- Mg2Ni3In (space group P63/mmc), neutral Ni vacancy, 36-atom cell, from the pure elements: r²SCAN+rVV10 (remark: doubtful: it includes the strain energy of another functional's geometry) formation energy E_f 1.13 eV
- B3N2As (space group I-4m2), neutral B vacancy defect (next to 4 N), 30-atom host supercell, chemical potentials taken from the elemental phases: PET-MAD-S 1.6 (machine-learned potential) formation energy E_f -0.88 eV
- ordered Sc0.75Al0.25N (space group P2/m), neutral N vacancy defect (site 6 of 6), 32-atom host supercell, chemical potentials taken from the elemental phases: DFT (LDA) (remark: doubtful: it includes the strain energy of another functional's geometry) formation energy E_f 4.52 eV
- Sb3Se4 (space group R-3m), neutral Sb vacancy defect (site 1 of 2), 49-atom simulation cell, Se-rich chemical potentials: TM (remark: doubtful: it includes the strain energy of another functional's geometry) formation energy E_f -1.62 eV
- LaZr2Ga2 (space group I4/mmm), neutral La interstitial, 25-atom cell, from the pure elements: DFT (r2SCAN) formation energy E_f 2.86 eV
- Ti3Ta2NbRu6 (space group I4/mmm), neutral Ti vacancy defect (site 1 of 2), 24-atom host supercell, chemical potentials taken from the elemental phases: PET-OMat-S (machine-learned potential) formation energy E_f 2.03 eV
- Ca2LaSe3 (space group P-3m1), neutral B interstitial, 24-atom cell, from the pure elements: PBEsol+D3(BJ) (remark: doubtful: it includes the strain energy of another functional's geometry) formation energy E_f 2.93 eV
- Sr2Fe3O3S2 (space group Pbam), neutral Sr vacancy, 40-atom cell, from the pure elements: hybrid DFT (HSE06) (remark: doubtful: it includes the strain energy of another functional's geometry) formation energy E_f 4.23 eV